Formula  Case  Method  Remark  Initial-state In 1s binding-energy shift (relative to its element's mean in the defect-free film) [eV]  Initial-state In 1s binding-energy shift (relative to the same atom without the defect) [eV]
amorphous form of InGaZnO4  In atom (bonded to 5 O; to 6 O without the defect; 2.13 Å from the defect) at an O vacancy (charge +2; the missing O was bonded to 3 In; nearest metals In at 2.1 Å, In at 2.2 Å, In at 2.4 Å, Ga at 3.2 Å and In at 3.3 Å)  r2SCAN  not checked against measurements; a learned potential made the glass; without the cell's charged background, about 0.2 eV higher per unit of positive charge; with the core hole its sign may differ  0.37  0.50
amorphous mixed oxide of indium, gallium and zinc in the atomic proportions 1:3:6  In atom (bonded to 6 O; 2.67 Å from the defect) at an O vacancy holding two H (charge +2; as one H on metal and a hydroxyl; the missing O was bonded to 2 Ga and 1 Zn; nearest metals Ga at 1.8 Å, Ga at 1.9 Å, Zn at 2.6 Å, Zn at 3.2 Å and Ga at 3.4 Å)  r2SCAN  not checked against measurements; a learned potential made the glass; without the cell's charged background, about 0.2 eV higher per unit of positive charge; with the core hole its sign may differ  -0.07  0.37
amorphous mixed oxide of indium, gallium and zinc in the atomic proportions 1:4:1  In atom (bonded to 4 O; 3.34 Å from the defect) at an O vacancy (charge +2; the missing O was bonded to 3 Ga; nearest metals Ga at 2.3 Å, Ga at 2.3 Å, Ga at 2.9 Å, Zn at 3.0 Å and Ga at 3.0 Å)  r2SCAN  not checked against measurements; a learned potential made the glass; includes a lasting rearrangement of the glass; without the cell's charged background, about 0.2 eV higher per unit of positive charge; with the core hole its sign may differ  0.29  -0.12
amorphous indium gallium oxide with an atomic In:Ga ratio of 1:1  In atom (bonded to 5 O; to 6 O without the defect; 2.63 Å from the defect) at an O vacancy (charge 0; the missing O was bonded to 3 In and 1 Ga; nearest metals Ga at 1.6 Å, In at 2.1 Å, In at 2.6 Å, In at 2.6 Å and Ga at 3.6 Å)  r2SCAN  not checked against measurements; a learned potential made the glass; with the core hole its sign may differ  0.30  0.09